DFT results

HISS run on (110) FePtSb₂Ti₂ surface in I4̄2d, 4.3 Å thick layer (remark: doubtful: it includes the strain energy of another functional's geometry) finished: surface formation energy = 1.59 J/m2
HSE06 run on Zn2PAt in I-42d, (110) surface, 8.5 Å film finished: ionization energy = 6.15 eV
PBEsol run on LuO₈Ta₂Y in C2, neutral hydrogen interstitial (Hᵢ), simulation box of 24 atoms finished: cell spin magnetic moment = 1 μB, maximum local spin moment = 0.370 μB
r²SCAN+rVV10 run on AlAsGa₆P₆ in R3m, neutral gallium vacancy defect (VGa) (site 4 of 6), 42-atom cell, μi = μi(pure element) (remark: doubtful) finished: E_f = 3.64 eV
HSE06 run on (100) AsBaMn₂P surface in I4mm, 3.8 Å thick layer finished: net spin moment = 1.60 μB/atom
TM run on (112̄0) MgPt₂Si₂Sr surface in P3̄m1, 8.5 Å thick layer (remark: doubtful: it includes the strain energy of another functional's geometry) finished: surface formation energy = 1.24 J/m2
LDA run on (112̄0) CuH₆IrK₂ surface in P3̄m1, 8.4 Å thick layer finished: surface formation energy = 0.42 J/m2
r2SCAN run on AlB2-type B₂Zr, iridium substitutional on zirconium (IrZr), 1 out of 8 finished: lattice parameter along the a axis = 3.148 angstrom, unit-cell parameter c = 3.530 angstrom, average distance from the impurity site to the 12 nearest atoms = 2.533 angstrom, lattice volume change on a per-atom basis = -1.823 %
HSE06 run on (010) AgAuNi₂Sn₄ surface in C2/m, 8.2 Å thick layer finished: density of states within about 0.2 eV of the Fermi energy = 0.492 states/eV per atom
PBEsol run on Fe4Pt4Ni in I4/mmm, (100) surface, 4.0 Å film finished: surface formation energy = 2.57 J/m2
PBEsol run on Cd₂Pr, (101̄0) surface slab, thickness ≈ 9 Å, Li substituted for the outermost Cd finished: mean nearest-neighbour distance = 3.013 angstrom, distance between the outermost atomic planes = 7.675 angstrom, distance from a substituent to the closest unsubstituted atom of the slab = 2.987 angstrom
HSE06 run on AgInGeO4 in I-4, (100) surface, 8.1 Å film finished: E_vac − E_CBM = 5.74 eV
HSE06 run on (010) Ag₂F₈GaNi surface in Cmmm, 3.7 Å thick layer finished: net spin moment = 0.08 μB/atom
PBEsol run on In₂Rh₂Zn in P4/mbm, neutral indium vacancy defect (VIn), 30-atom cell, μi = μi(pure element) (remark: doubtful) finished: E_f = 2.03 eV
HSE06 run on InBi in P4/nmm, Te substituting for In, 1 in 16 finished: density of states within about 0.4 eV of the Fermi energy = 0.283 states/eV per atom
optB88-vdW run on CuNiRu₂ in P4/mmm, neutral antisite copper on the ruthenium sublattice (CuRu), simulation box of 36 atoms finished: density of states within about 0.4 eV of the Fermi energy = 1.206 states/eV per atom
PET-MAD-S 1.6 (machine-learned potential) run on Au₃CuGa₂ in Pmmn finished: lowest zone-centre optic mode frequency (negative when imaginary) = 34.89 cm⁻¹
r2SCAN run on (100) LiO₄RbW surface in I4̄, 5.8 Å thick layer finished: E_vac − E_CBM = 1.34 eV
SOGGA11-X run on Al₂AsSb in I4̄2d, gallium substitutional on aluminum (GaAl), 3.12% Ga doping finished: calculated maximum gap around the Fermi energy = 3.524 eV, calculated E_gap (HOMO-LUMO) = 3.524 eV
PBEsol run on SrAu3Sn3 in Pmmn finished: enthalpy of formation = -0.47 eV per atom
HSE06+D3(BJ) run on O1-NiO₂ finished: calculated maximum gap around the Fermi energy = 2.471 eV, calculated E_gap (HOMO-LUMO) = 2.471 eV
HSE06 run on AlCo₃Sc₂, (101̄0) surface slab, slab thickness of about 9 Å, surface indexed in the ordered cell (remark: doubtful) finished: work function = 3.56 eV
r2SCAN run on MgPd5Zn2 in I4/mmm finished: enthalpy of formation = -0.58 eV per atom
HISS run on (110) Mo₄Ta₅W surface in P4/mmm, 9.0 Å thick layer finished: work function = 4.90 eV